DFT results

Within SCAN, L12 Pt3In (Pm-3m) is found to have a density of states within about 0.2 eV of the Fermi level of 0.664 states/eV per atom and a mean Fermi velocity of 4.101 10⁵ m/s.